Computed values

Calculations on TlCdInI2Br4 in C2 with optB88-vdW yield an energy of mixing ΔE_mix (reference states: TlCdInBr6 and TlCdInI6, both in space group P312) of -1.425 meV/atom.